According to HSE06, a neutral Ga monovacancy (V_Ga) (site 2 of 3) in Ca4MgGa3 (P4/mmm) (32-atom cell, chemical potentials of the pure elements) (remark: doubtful: it includes the strain energy of another functional's geometry) has an E_form of 1.59 eV.
According to OFR2, neutral interstitial Co (Co_i) in FeCoNi4S8 (I-4m2) (28-atom cell, chemical potentials of the pure elements) (remark: doubtful: it includes the strain energy of another functional's geometry) has an E_form of 0.22 eV.